crystal & symmetry & case & theory & remark & result \\
\hline
HfN (hafnium nitride) & Fm$\bar{3}$m & Fe dopant at an Hf lattice site, cation-plane coherent TB on (111), & r²SCAN & - & Bader charge on Fe at the site closest to the fault plane 0.84 e; d$_{min}$(Fe–X) at the site nearest the fault plane, X = any neighboring atom 2.35 angstrom; Bader charge on Fe in the bulk-like region far from the fault 0.96 e; shortest bond length of Fe in the bulk-like region away from the fault 2.266 angstrom; relaxation volume far from the fault -2.2 Å³ \\
polar orthorhombic (Pca21) ZrO2 with uncompensated vacancies on 1.56% of the O sites & - & (001) film at +2% biaxial strain, Zr32O63 cell, uniform polarization reversal with oxygen crossing the cation planes, through Pbcm & r²SCAN+rVV10 & this method missed its lab check; real films switch at far lower fields & intrinsic E$_c$ from the steepest slope of the path (forward) 12.4 MV/cm; backward-switching intrinsic E$_c$, from the steepest gradient of the energy–polarization path 12.4 MV/cm \\
In$_2$O$_3$ (amorphous) & - & nearest metal to an H on metal at an O vacancy holding two H (charge 0) & LAK ΔSCF on r²SCAN geometries & not checked against measurements; a learned potential made the glass; some sites aren't minima in HSE06; some sites include a lasting rearrangement of the glass & average In 3d binding energy shift for 14 sites occupied by In, with respect to the In average in the defect-free film 0.15 eV; lowest In 3d binding energy shift among 14 In sites with respect to the In average in the defect-free film -0.32 eV; In 3d binding energy minus its mean over In atoms in the defect-free film, highest of 14 sites where the atom in question is In 0.57 eV; 1σ width of the In 3d core-level shift (CLS) distribution for the 14 sites where that species is In 0.25 eV; mean In 3d binding-energy shift of the 4 sites coordinated by 4 O and 1 H, referenced to the mean for In in the defect-free film 0.27 eV; mean In 3d binding-energy shift of the 6 sites coordinated by 5 O and 1 H, referenced to the mean for In in the defect-free film 0.00 eV \\
4H-SiC & P63mc & Be on Si's site next to vanadium (V, which isn't a vacancy) on Si's site, in its lowest form at each charge & r²SCAN & not checked against measurements & Ω$_{rel}$ at q = 0 1.3 Å³; dE_f/dε for biaxial strain in the (001) plane, tension positive, q = 0 -60 meV/%; rate of change of the formation energy with uniaxial-stress tensile strain along [100], q = 0, lowest value over orientations -42 meV/%; maximum ∂E$_{form}$/∂ε over orientations, uniaxial tension along [100] with lateral relaxation, charge state 0 -11 meV/% \\
O-covered Ir(100) at a coverage of 10.2 O atoms/nm², starting from the clean surface & - & 1.18 nm² supercell & r²SCAN+rVV10 & a rebuilt layer, which a real surface needn't reach & mean Bader charge before modification of surface Ir bonded to 2 O of the added atoms -0.06 e; mean net atomic charge (Bader) after modification, surface Ir with 2 added O neighbors 0.63 e; ⟨d(Ir–Ir)⟩ of the intact back bonds before modification for surface Ir bonded to 2 of the added O atoms 2.676 angstrom; average backbond length to Ir after the modification for surface Ir bound to 2 of the added O (intact backbonds only) 2.755 angstrom \\
amorphous phase of In-Ga-Zn-O with 2:3:1 cation stoichiometry & - & Ga atom (bonded to 4 O; 2.47 Å from the defect) at an O vacancy holding one H (charge +1; as H on metal; the missing O was bonded to 1 In and 2 Ga; nearest metals Ga at 1.8 Å, In at 2.2 Å, Ga at 2.5 Å, Ga at 3.4 Å and Ga at 3.8 Å) & HSE06 on r²SCAN geometries & such values missed their lab check; a learned potential made the glass & C_Q(⁷¹Ga) 30.1 MHz \\
unpassivated Ge(100) p(2×2) surface with buckled dimers & - & reaction NH3 → NH2* + H* (dissociative adsorption), 1.28 nm² supercell & r²SCAN+rVV10 & - & d(H–Ge) at the TS (bond formed) 1.72 angstrom; d(N–Ge) at the TS (bond formed) 1.95 angstrom; TS bond length of the H–N bond that is cleaved 1.64 angstrom; lower-bound estimate of the transition structure's imaginary frequency 978 cm-1 \\
Ru (ruthenium) & P6$_3$/mmc & (0001) cleavage through a layer of substitutional Al on Ru sites, aluminum sheet concentration 7.9/nm², equivalent to 1 in every 2 primitive planar cells, neutral supercell, split at an interlayer distance of 2.13 Å & r²SCAN+rVV10 on r²SCAN geometries & the same calculation in r2SCAN missed its lab check; r2SCAN probably overstates the clean faces' magnetism & segregation energy per Al atom from the bulk to the relaxed fracture surface (negative for an embrittler) -0.89 eV; relative change in relaxed W$_{sep}$ vs. the pure crystal -17.2 % \\
2H-molybdenum diselenide & P6$_3$/mmc & iron interstitial & r²SCAN+rVV10 with HSE06 band edges & a lower state may be missing & lowest stable charge state -1 e \\
hydrolysis of the Si–O bond of Si(CH$_3$)F$_2$-OSiH$_3$ (a low-k organosilicate cluster model) in aqueous solution & - & associative mechanism, in pure water, 3 extra water molecules treated explicitly & ωB97M-V/SMD//B3LYP-D4 & this method missed its lab check & gas-phase electronic energy component of the Gibbs free energy of activation at 25 °C 84.3 kJ mol⁻¹; continuum solvation component of the Gibbs free energy barrier at 25 °C -56.0 kJ mol⁻¹; ZPE contribution to ΔG‡ at 25 °C -1.4 kJ mol⁻¹; ΔH$_{therm}$ contribution to ΔG‡(25 °C) -2.5 kJ mol⁻¹; entropic contribution (−TΔS‡) to the Gibbs free energy of activation at 25 °C 49.4 kJ mol⁻¹ \\
a single Ti adatom on monolayer WSe2 & - & - & transition-state theory on rev-vdW-DF2 with r²SCAN+rVV10's prefactor & the same calculation in r2SCAN+rVV10 missed its lab check on barriers; a closer site of lower spin may have been missed & k$_{hop}$ per path along the easiest direction (T = 25 °C) 1.8e+06 s⁻¹; k$_{hop}$ per path along the easiest direction (T = 100 °C) 4.3e+07 s⁻¹; k$_{hop}$ per path along the easiest direction (T = 250 °C) 1.5e+09 s⁻¹; k$_{hop}$ per path along the easiest direction (T = 400 °C) 1.1e+10 s⁻¹ \\
cubic diamond (carbon) & - & substitutional sulfur adjacent to the hydrogen interstitial, charge 0, Cs symmetry, local vibrational mode: the 3rd highest of 3, a bend or wag of H across its bond to S & r²SCAN & - & harmonic wavenumber 1804 cm-1 \\
non-crystalline In-Zn oxide of metal composition In:Zn = 2:1 & - & Zn atom (bonded to 4 O; 2.76 Å from the defect) at interstitial H (charge +1; as a hydroxyl; nearest metals Zn at 2.4 Å, In at 2.6 Å, Zn at 2.8 Å, In at 2.9 Å and In at 2.9 Å) & HSE06 on r²SCAN geometries & such values missed their lab check; a learned potential made the glass; the sign means little, as η is near 1 & zinc-67 quadrupolar coupling C_Q -15.5 MHz \\
clean Ni(111) & - & ordered monolayer of the phosphonic acid C12H27O3P (R-PO(OH)2 → RPO3H* + ½ H2, R = dodecyl), 3.21 molecules/nm², 1 per cell & BEEF-vdW on rev-vdW-DF2 geometries & this kind of calculation missed its lab check; such changes were mostly too negative & ΔWF upon coating -0.81 eV \\
a-SiO$_2$ with 1.4 free OH/nm² & - & one impact of a neutral 5 eV Cl atom, incident along the normal, aimed at a point 0.1 Å from the highest Si atom, on a line that passes 1.28 Å from O at the top and 1.96 Å from H 0.1 Å above the top, slab at 0 K, depths below the host's highest atom, negative above it & r²SCAN molecular dynamics & the total energy wasn't well conserved; one trajectory, not a mean; a learned potential made the glass & instantaneous slab kinetic energy (t = 442.1 fs) 1.64 eV \\
bare, unpassivated ($\bar{1}$11) surface of the monoclinic polymorph of ZrO$_2$ & - & Si atom (in Cl3Si; bonded to 3 Cl, and to Zr of the surface) of the adsorbed product of the step SiCl3* → SiCl2* + Cl* (earlier: Si2Cl6 dissociates at its bond to SiCl3; SiCl3 = trichlorosilyl), 0.75 nm⁻² coverage & HSE06 ΔSCF on r²SCAN+rVV10 geometries & not checked against measurements; the product may have lower forms & Si 2p3/2 core-level shift (CLS) from the line of Si with bonds to 3 Cl and to Si in gas-phase Si$_2$Cl$_6$ -2.74 eV \\
dicobalt hexacarbonyl tert-butylacetylene adsorbed on bare Rh(111) & - & coverage 1.01 per nm², intact & r²SCAN+rVV10 & partly dissociated, with a bond stretched by over 18%; at best metastable, as a reacted form is lower in r2SCAN+rVV10 & distortion energy of the surface on adsorption 0.50 eV; deformation energy of the adsorbate 7.73 eV; interaction term of the adsorption energy, with adsorbate and surface in their deformed geometries -14.74 eV \\
cassiterite (tin dioxide) & - & fluorine at the oxygen position adjacent to indium at the tin position, lowest formation energy configuration for each q & HSE & the supercell may bias an open shell's anisotropy; not checked against measurements & lowest principal value of the defect elastic dipole, q = +1, Fermi energy at the valence-band maximum (expansion positive) -1.9 eV; intermediate principal component of the defect elastic dipole in charge state +1, Fermi energy at the valence-band maximum, positive for a defect that expands the host 9.5 eV; highest elastic dipole principal value for the defect with charge +1, Fermi level at the top of the valence band (expansion positive) 15.9 eV \\
elementary step CH3CNC(CH2)CH2* → CH3CNC(CH)CH2* + H* on the Al/Cu-terminated θ-CuAl2(101) surface & - & - & optB88-vdW//rev-vdW-DF2 & the same calculation in rev-vdW-DF2 missed its lab check; the surface itself rearranges & activation energy from the adsorbed reactant 1.55 eV \\
Al & Fm-3m & Ar migration by the interstitial mechanism, at rest Ar takes a site of Al and pushes that atom out & r²SCAN & not checked against measurements; the small cell strains the interstitial, raising its energy; the small cell strains the saddle, raising its energy; reaching this path from the most stable site may cost more & activation barrier for 3D migration neglecting zero-point vibrational energy 0.70 eV; migration energy for three-dimensional diffusion including zero-point energy 0.69 eV \\
amorphous In-Zn oxide (In:Zn = 1:1) & - & O atom (bonded to 3 In and 1 Zn; 2.89 Å from the defect) at interstitial H (charge -1; as H on metal; nearest metals Zn at 1.6 Å, Zn at 1.6 Å, In at 2.9 Å, In at 2.9 Å and In at 3.2 Å) & HSE06 on r²SCAN geometries & such values missed their lab check; a learned potential made the glass; usually not the lowest form at this charge; includes a lasting rearrangement of the glass & ¹⁷O quadrupolar coupling constant C_Q 1.82 MHz \\
gas-phase electron-impact dissociative ionization MoCl$_4$(OH) + e⁻ → Cl⁺ + MoCl$_3$(OH) + 2e⁻ & - & - & CCSD(T)//ωB97X-D3(BJ) & not checked against measurements; some of this molecule's thresholds have a large triples correction & thermodynamic threshold (T = 0 K) 15.13 eV \\
amorphous In-Ga-Zn oxide (In:Ga:Zn = 4:1:1) & - & O atom (bonded to 3 In and 1 Zn; 3.23 Å from the defect) at an O vacancy holding one H (charge -1; as H on metal; the missing O was bonded to 3 In; nearest metals In at 2.0 Å, In at 2.1 Å, In at 2.3 Å, In at 3.1 Å and In at 3.3 Å) & r²SCAN & not checked against measurements; a learned potential made the glass; metals trap two of the electrons, and in HSE06 such forms are almost never as stable as charge +1; includes a lasting rearrangement of the glass; without the cell's charged background, about 0.2 eV higher per unit of positive charge; with the core hole its sign may differ & initial-state oxygen 1s core-electron binding energy minus its mean value in the film without defects 0.29 eV; ΔE$_B$(O 1s, initial state) with respect to the same site in the defect-free cell 0.00 eV \\
GaN (gallium nitride) & P6$_3$mc & (10$\bar{1}$0) cleavage with O occupying interstitial sites on the fracture plane, wurtzite, 1.51 O atoms/nm² (1 per 4 primitive surface cells), charge-neutral supercell, cleaved across an interlayer spacing of 1.84 Å, both faces terminated by Ga and N & r²SCAN+rVV10 on r²SCAN geometries & not checked against measurements & segregation energy per O atom from the bulk to the relaxed fracture surface (negative for an embrittler) -2.12 eV; relative change in relaxed W$_{sep}$ vs. the pure crystal -12.4 %; ideal work of separation to form two relaxed surfaces 3.61 J/m^2 \\
penetration of atomic silicon into the aluminum-terminated (110) surface of Al$_3$Ti & - & 1.4 Si atoms per nm², from the lowest-energy adsorption site to the lowest-energy subsurface site at depth ≤ 2.15 Å & r²SCAN+rVV10 + harmonic transition-state theory on rescaled rev-vdW-DF2 geometries and vibrations & not checked against measurements; metastable, as a structure with a displaced host atom lies lower; a lower minimum on the outer side makes the barrier from there higher; the saddle leads to a state with a displaced host atom & base-10 logarithm of the rate constant in s⁻¹ at 200 °C -5.9; base-10 logarithm of the rate constant in s⁻¹ at 300 °C -2.7; base-10 logarithm of the rate constant in s⁻¹ at 400 °C -0.5 \\
amorphous phase of In-Ga-Zn-O with 1:3:2 cation stoichiometry & - & Zn atom (bonded to 5 O; 3.74 Å from the defect) at an O vacancy (charge 0; the missing O was bonded to 2 Ga and 2 Zn; nearest metals Zn at 1.5 Å, Ga at 1.5 Å, Zn at 2.3 Å, Ga at 2.3 Å and Ga at 3.5 Å) & r²SCAN & not checked against measurements; a learned potential made the glass; with the core hole its sign may differ & initial-state zinc 1s core-electron binding energy minus its mean value in the film without defects -0.09 eV; ΔE$_B$(Zn 1s, initial state) with respect to the same site in the defect-free cell -0.05 eV \\
otherwise hydrogen-covered silicon (110) surface & - & reaction C2H4(g) → C2H4* (addition to dangling bonds; one C atom bonds to each site) at two top atoms that face each other across a trough (bare Si and bare Si), 1.25 nm² supercell & r²SCAN+rVV10 & not checked against measurements & ΔE$_{rxn}$ from the separated reactants to the product -2.96 eV \\
gaseous Ni(CO)2(NCMe) & - & name: (acetonitrile)dicarbonylnickel & CCSD(T)//ωB97X-D3(BJ) & not checked against measurements; a large triples correction & vertical IE 8.46 eV; ionization energy (adiabatic, cation rearranged) 6.87 eV \\
first transition state in the aqueous cleavage of the Si-Si bond of Si(SiH$_3$)(OH)$_2$-SiH$_3$ (a cluster model of silicon) by F⁻ & - & no further explicit waters, etchant at 1 mol/L, associative path; at this point: Si-F forms & ωB97M-V/SMD//B3LYP-D4 & - & Wiberg bond index of the Si–Si bond to the leaving group 0.90; partial charge on the central Si from IAO population analysis 1.13 e; intrinsic atomic orbital (IAO) charge of the departing silicon 0.32 e; Wiberg bond order (WBO) of the forming silicon–fluorine bond 0.14 \\
HfSiO$_4$ (hafnium silicate) & I4$_1$/amd & iron at the hafnium position, charge -1, spin 5/2, about D2d symmetry, nucleus: O with 1 Si at 1.62 Å, 1 Fe at 2.07 Å and 1 Hf at 2.23 Å, 2.07 Å from the atom with the most spin, mean of 4 alike & DD-PBE0 on HSE06 geometries & - & a$_{iso}$(¹⁷O) -14.3 MHz; anisotropic part b of the ¹⁷O hyperfine interaction (A∥ = a$_{iso}$ + 2b) -2.23 MHz; Voronoi spin population of the atom 0.076 electrons \\
non-crystalline In-Ga oxide of metal composition In:Ga = 1:1 & - & In atom (bonded to 5 O; 2.55 Å from the defect) at an O vacancy holding one H (charge -1; as H on metal; the missing O was bonded to 3 In and 1 Ga; nearest metals In at 1.6 Å, Ga at 1.7 Å, In at 2.4 Å, In at 2.4 Å and Ga at 3.6 Å) & LAK on r²SCAN geometries & such values missed their lab check, which had only other elements; a learned potential made the glass; metals trap two of the electrons, and in HSE06 such forms are almost never as stable as charge +1 & C_Q(¹¹⁵In) -188 MHz \\
ligand-exchange reaction MoF$_5$ + Al(N(CH$_3$)$_2$)3 → Mo(N(CH$_3$)$_2$)F$_4$ + Al(N(CH$_3$)$_2$)2F in the gas phase & - & - & ωB97X-D3(BJ) & - & Δ$_r$S(298 K, 1 bar) 7.1 J/(mol K); ZPE correction to ΔH$_{rxn}$ 3.5 kJ mol⁻¹ \\